Simulation summary

We ran r²SCAN on ordered In$_{0.5}$Ga$_{0.5}$P$_{0.25}$As$_{0.75}$ (P3m1) (+2.4% [0001] uniaxial strain) and found that its lowest optical phonon at the zone centre (negative if imaginary) is 41.02 cm⁻¹. We ran HSE06 on CaLa$_{2}$Ir (R3m) (P = 6 GPa) and found that its lowest optical phonon at the zone centre (negative if imaginary) is 72.36 cm⁻¹. When aluminum orthoniobate (AlNbO$_{4}$) (F$\bar{4}$3m) is calculated with r²SCAN, the mean electron mass is 2.38 electron masses. When SrSnF$_{6}$ (Fm$\bar{3}$m) is calculated with PET-MAD-S 1.6 (machine-learned potential), the volume is 21 Å³ per atom. We ran PBEsol on ordered In$_{0.25}$Al$_{0.75}$As$_{0.25}$Sb$_{0.75}$ (R3m) and found that its energy of formation is -0.1 eV per atom. We ran HSE06 on PdNiAuIn (Pmmm) and found that its bulk modulus is 152 GPa. We ran MS1 on Cu$_{4}$S$_{3}$O (I$\bar{4}$2m) (P = 2.5 GPa) and found that its volume is 16 Å³ per atom. We ran GW (G₀W₀@r2SCAN) on B$_{2}$NP (P$\bar{4}$m2) ((110)-plane biaxial strain: -1.5%) and found that its calculated band gap is 2.2 eV. When cubic BaF2 (Fm-3m) (started as C2/m) is calculated with PBEsol, the energy relative to the fluorite structure is 0.02 meV/atom, the Poisson's ratio (Hill average) is 0.318, the longitudinal speed of sound in a polycrystal is 4.384 km/s, the transverse speed of sound in a polycrystal is 2.267 km/s and the elastic Debye temperature is 282.1 K. In the lab, it shows a Poisson's ratio of 0.31 (cubic, polycrystal, 293 K), a longitudinal speed of sound of 4.35 km/s (fluorite, polycrystal), a transverse speed of sound of 2.284 km/s (fluorite, 298 K, Hill average, pulse superposition) and a Debye temperature of 282 K (cubic). We ran PBEsol+DMFT on MnCo2Ge (Fm-3m) (-1.5% biaxial strain in the (001) plane) and found that its largest lasting moment of a d shell in the paramagnet is 3.363 μB and its largest instantaneous moment of a d shell is 3.550 μB. When AgInSiSe$_{4}$ (I$\bar{4}$) is calculated with PBEsol (remark: without LO-TO splitting), the top optical phonon is 407 cm⁻¹. We ran r²SCAN on YSc$_{4}$AlN$_{6}$ (P$\bar{3}$m1) (remark: without LO-TO splitting) and found that its top optical phonon is 688 cm⁻¹. We ran r²SCAN on CuInAl$_{3}$GaO$_{8}$ (R3m) and found that its lowest optical phonon at the zone centre (negative if imaginary) is 86.02 cm⁻¹. When orthorhombic caesium lead bromide (+1.6% [001] uniaxial strain) is calculated with r²SCAN, the energy relative to the unstrained cell is 0.538 meV/atom and the uniaxial stress, positive in tension is 0.272 GPa. When ordered Sc$_{0.25}$In$_{0.25}$Ga$_{0.5}$N (Cm) is calculated with PBE0, the calculated band gap is 3.1 eV. We ran HSE06 on LiSnBr$_{3}$ (P2$_{1}$/m) and found that its calculated band gap is 3.3 eV. We ran r²SCAN on Nb$_{2}$CuC (R$\bar{3}$m) (remark: without LO-TO splitting) and found that its top optical phonon is 629 cm⁻¹. When Ag$_{5}$Cu$_{4}$ (I4/mmm) is calculated with r²SCAN (remark: without LO-TO splitting), the top optical phonon is 182 cm⁻¹. When RbAuTeSe$_{2}$ (C2/c) is calculated with r²SCAN, the mean distance from Rb to its 9 nearest neighbours is 3.680 Å. We ran r²SCAN on NaSrAs (F$\bar{4}$3m) and found that its mean electron mass is 0.20 electron masses. When Ir2Si (Fm-3m) is calculated with HSE06, the energy of formation is -0.6 eV per atom. When Sc$_{3}$InO (Pm$\bar{3}$m) is calculated with PBEsol, the energy of formation is -1.6 eV per atom. We ran MS0 on Rh$_{3}$Ga (Pm$\bar{3}$m) and found that its density of states within about 0.2 eV of the Fermi level is 0.913 states/eV per atom and its mean Fermi velocity is 3.290 10⁵ m/s. We ran PBEsol on NbMo$_{2}$RuN$_{4}$ (P3m1) and found that its volume is 10 Å³ per atom.